Computed values

Calculations on SiH3 on Mo(111) with rev-vdW-DF2 yield a shortest bond from adsorbate Si to surface Mo of 2.46 Å, a shortest bond from adsorbate H to surface Mo of 1.96 Å and a longest Si-H bond length within the adsorbate of 1.64 Å.
With rev-vdW-DF2, we obtain for surface-bound SiCl2SiCl3 on (10-11)-oriented hexagonal MoSi2 with silicon termination a shortest bond from adsorbate Si to surface Mo of 2.60 Å, a shortest bond from adsorbate Si to surface Si of 2.87 Å, a longest Cl-Si bond length within the adsorbate of 2.15 Å and a Si-Si bond length within the adsorbate of 2.39 Å.
With rev-vdW-DF2, we obtain for SiBrCl2 adsorbed on the (110) facet of Mo3Si with Si as the terminating layer a shortest bond from adsorbate Si to surface Mo of 2.49 Å, a shortest bond from adsorbate Br to surface Mo of 2.76 Å, a Cl-Si bond length within the adsorbate of 2.10 Å and a Si-Br bond length within the adsorbate of 2.46 Å.